| Formula | Space group | System | Functional | Remark | Result |
|---|---|---|---|---|---|
| Ti4MoGeSi2 | #65 | - | DFT (r2SCAN) | - | theoretical band gap 0.00 eV |
| CdSnS | #156 | +1.2% (0001) biaxial strain | mTASK | - | theoretical band gap 0.00 eV |
| CoNi3Cu2 | #156 | +1.2% strain applied along the [11-20] axis | DFT-PBEsol | - | density of states within about 0.2 eV of the Fermi level 0.984 states/eV per atom; spin polarisation near the Fermi level -62.36 %; largest spin moment on one atom 1.668 μB; energy relative to the unstrained cell 1.176 meV/atom; uniaxial stress, positive in tension 2.901 GPa |
| HfSn2S6 | - | freestanding sheet | DFT-PBEsol | - | ionization energy 6.59 eV |
| Na2LaBiSe4 | P2/m | - | DFT-PBEsol | - | volume 27.0 Å³ per atom |
| kesterite Cu2HgSnSe4 | - | - | DFT-PBEsol | - | reflectance at 589 nm 34.71 %; refractive index at 589 nm 3.036; extinction coefficient at 589 nm 1.520; refractive index at 193 nm 1.855; extinction coefficient at 193 nm 2.097 |
| ScPt6Bi | #123 | - | hybrid DFT (HSE06) | doubtful: it includes the strain energy of another functional's geometry | formation energy -0.70 eV per atom |
| La2SnBr2 | #166 | - | PET-OMat-S+D3(BJ) (machine-learned potential) | - | lowest optical phonon at the zone centre (negative if imaginary) 63.66 cm⁻¹ |